Computed values

NaUI4Cl2 in C2 | r²SCAN+U | modulus of the chlorine nuclear quadrupole coupling e²Qq/h 12.4 MHz | highest zero-field quadrupole resonance frequency of the Cl nuclei 6.21 MHz